Calculated properties

| formula | system | method | remark | result |
|---|---|---|---|---|
| homogeneous gas-phase protolytic reaction between MoClF$_3$ and HF producing MoF$_4$ and HCl | - | PW6B95-D3(BJ)//ωB97X-D3(BJ) | the same calculation in ωB97M-V missed its lab check on activation energies | activation enthalpy at 298 K relative to the separated reactants on the triplet surface 38.0 kJ mol⁻¹ |
| the gas-phase protolysis MoO(OH)3Cl + H2O → MoO(OH)4 + HCl | - | PW6B95-D3(BJ)//ωB97X-D3(BJ) | the same calculation in ωB97M-V missed its lab check on activation energies; the saddle lies below the separated products | enthalpy of the singlet transition state relative to the separated reactants at 298 K 7.4 kJ mol⁻¹ |
| gas-phase insertion reaction of SiHCl with SiHCl$_3$ giving SiHCl$_2$SiHCl$_2$ | - | PBE0-D3(BJ)//ωB97X-D3(BJ) | the same calculation in ωB97M-V missed its lab check on activation energies | enthalpy of the singlet transition state relative to the separated reactants at 298 K -14.6 kJ mol⁻¹ |
| gas-phase protolysis Mo((CH3)3CN)2(N(CH3)2)2 + H2O2 → Mo((CH3)3CN)2(N(CH3)2)(OOH) + HN(CH3)2 | - | PW6B95-D3(BJ)//ωB97X-D3(BJ) | the same calculation in ωB97M-V missed its lab check on activation energies | enthalpy of the singlet transition state relative to the separated reactants at 298 K -6.9 kJ mol⁻¹ |
| homogeneous gas-phase protolytic reaction between SiHCl$_3$ and HBr producing SiBrCl$_3$ and H$_2$ | - | CCSD(T)//ωB97X-D3(BJ) | the same calculation in ωB97M-V missed its lab check on activation energies; its basis overbinds saddles with such heavy atoms, so the barrier is probably too low | enthalpy of the singlet transition state relative to the separated reactants at 298 K 184.6 kJ mol⁻¹ |
| gas-phase reaction Mo(MeCp)(CO)(NO) + Si(NH2)(OSiH3)3 → MoH(NHSi(OSiH3)3)(MeCp)(CO)(NO) | second reactant: a molecular model of an amino group on oxide; surface modeled: silicon oxynitride | ωB97M-V//ωB97X-D3(BJ) | not checked against measurements | enthalpy of the singlet transition state relative to the separated reactants at 298 K -15.4 kJ mol⁻¹ |
| gas-phase ligand exchange SiH(N(CH3)2)3 + Al(CH3)3 → SiH(CH3)(N(CH3)2)2 + Al(N(CH3)2)(CH3)2 | - | ωB97M-V//ωB97X-D3(BJ) | not checked against measurements; a lower saddle may exist | enthalpy of the singlet transition state relative to the separated reactants at 298 K 29.8 kJ mol⁻¹ |
| vapor-phase conversion of RhCl3 to Rh(CH3C(O)O)Cl2 by protonolysis with CH3C(O)OH (byproduct HCl) | - | r2SCAN-D4//ωB97X-D3(BJ) | the same calculation in ωB97M-V missed its lab check on activation energies; a ground state's spin is unsure | enthalpy of the singlet transition state relative to the separated reactants at 298 K -49.3 kJ mol⁻¹ |
| abstraction SiH(CH$_3$)$_3$(g) + NH$_2$(g) → Si(CH$_3$)$_3$(g) + NH$_3$(g) | - | CCSD(T)//ωB97X-D3(BJ) | the same calculation in ωB97M-V missed its lab check on activation energies | enthalpy barrier at 298 K with respect to the free reactants on the doublet potential energy surface 22.1 kJ mol⁻¹ |
| homogeneous gas-phase protolytic reaction between Ta(NH$_2$)$_2$F$_3$ and NH$_3$ producing Ta(NH$_2$)$_3$F$_2$ and HF | - | ωB97M-V//ωB97X-D3(BJ) | this method missed its lab check on activation energies; the saddle lies below the separated products | enthalpy of the singlet transition state relative to the separated reactants at 298 K 58.8 kJ mol⁻¹ |
| the gas-phase protolysis TaH3Cp2 + N2H4 → TaH3(NH2NH)Cp + CpH | - | PBE0-D3(BJ)//ωB97X-D3(BJ) | the same calculation in ωB97M-V missed its lab check on activation energies | enthalpy of the singlet transition state relative to the separated reactants at 298 K 125.5 kJ mol⁻¹ |
| the gas-phase protolysis InCp + PH3 → In(PH2) + CpH | - | ωB97M-V//ωB97X-D3(BJ) | this method missed its lab check on activation energies | enthalpy of the singlet transition state relative to the separated reactants at 298 K 142.2 kJ mol⁻¹ |
| gas-phase protonolysis Al(N(CH$_3$)$_2$)3 + N$_2$H$_4$ → Al(N(CH$_3$)$_2$)2(NH$_2$NH) + HN(CH$_3$)$_2$ | - | ωB97M-V//ωB97X-D3(BJ) | this method missed its lab check on activation energies; the saddle lies below the separated products; a lower saddle may exist | enthalpy of the singlet transition state relative to the separated reactants at 298 K -24.4 kJ mol⁻¹ |
| exchange reaction MoO$_2$Br$_2$(g) + GeH$_4$(g) → MoH(O)$_2$Br(g) + GeH$_3$Br(g) | - | ωB97M-V//ωB97X-D3(BJ) | not checked against measurements | enthalpy of the singlet transition state relative to the separated reactants at 298 K 119.2 kJ mol⁻¹ |
| exchange reaction GaF$_3$(g) + GeH$_4$(g) → GaHF$_2$(g) + GeH$_3$F(g) | - | ωB97M-V//ωB97X-D3(BJ) | not checked against measurements | enthalpy of the singlet transition state relative to the separated reactants at 298 K 22.4 kJ mol⁻¹ |
| ligand-exchange pathway from Sn(CH3)4 + AlCl3 to Sn(CH3)3Cl + Al(CH3)Cl2 in the gas phase | - | PW6B95-D3(BJ)//ωB97X-D3(BJ) | not checked against measurements; the saddle lies below the separated products | enthalpy of the singlet transition state relative to the separated reactants at 298 K -9.6 kJ mol⁻¹ |
| the gas-phase oxidative addition Ru(PhEt) + H2S → RuH(PhEt)(SH) | PhEt: ethylbenzene | PBE0-D3(BJ)//ωB97X-D3(BJ) (ωB97X-V for some structures) | the same calculation in ωB97M-V missed its lab check on activation energies | activation enthalpy at 298 K relative to the separated reactants on the triplet surface -91.2 kJ mol⁻¹ |
| homogeneous gas-phase protolytic reaction between SiBr(OH)$_3$ and H$_2$O producing Si(OH)$_4$ and HBr | - | PBE0-D3(BJ)//ωB97X-D3(BJ) | the same calculation in ωB97M-V missed its lab check on activation energies | enthalpy of the singlet transition state relative to the separated reactants at 298 K 42.8 kJ mol⁻¹ |
| homogeneous gas-phase protolytic reaction between HfCl$_3$F and HF producing HfCl$_2$F$_2$ and HCl | - | CCSD(T)//ωB97X-D3(BJ) | the same calculation in ωB97M-V missed its lab check on activation energies; its basis overbinds saddles with such heavy atoms, so the barrier is probably too low | enthalpy of the singlet transition state relative to the separated reactants at 298 K -3.1 kJ mol⁻¹ |
| exchange reaction SnH$_3$Cl(g) + SiH$_4$(g) → SnH$_4$(g) + SiH$_3$Cl(g) | - | ωB97M-V//ωB97X-D3(BJ) | not checked against measurements | enthalpy of the singlet transition state relative to the separated reactants at 298 K 154.5 kJ mol⁻¹ |
| homogeneous gas-phase protolytic reaction between GeCl$_4$ and (CH$_3$)$_3$CNH$_2$ producing GeCl$_3$NHC(CH$_3$)$_3$ and HCl | - | PBE0-D3(BJ)//ωB97X-D3(BJ) | the same calculation in ωB97M-V missed its lab check on activation energies | enthalpy of the singlet transition state relative to the separated reactants at 298 K 34.1 kJ mol⁻¹ |
| the gas-phase addition Mo((CH3)3CN)2Cl2 + SiH4 → MoH(SiH3NC(CH3)3)((CH3)3CN)Cl2 | - | PW6B95-D3(BJ)//ωB97X-D3(BJ) | not checked against measurements | enthalpy of the singlet transition state relative to the separated reactants at 298 K 68.1 kJ mol⁻¹ |
| homogeneous gas-phase protolytic reaction between BCl$_2$I and HI producing BClI$_2$ and HCl | - | CCSD(T)//ωB97X-D3(BJ) | the same calculation in ωB97M-V missed its lab check on activation energies; its basis overbinds saddles with such heavy atoms, so the barrier is probably too low | enthalpy of the singlet transition state relative to the separated reactants at 298 K 100.4 kJ mol⁻¹ |
| abstraction Si(CH$_3$)$_4$(g) + NH$_2$(g) → Si(CH$_2$)(CH$_3$)$_3$(g) + NH$_3$(g) | - | ωB97M-V//ωB97X-D3(BJ) | this method missed its lab check on activation energies | enthalpy barrier at 298 K with respect to the free reactants on the doublet potential energy surface 33.2 kJ mol⁻¹ |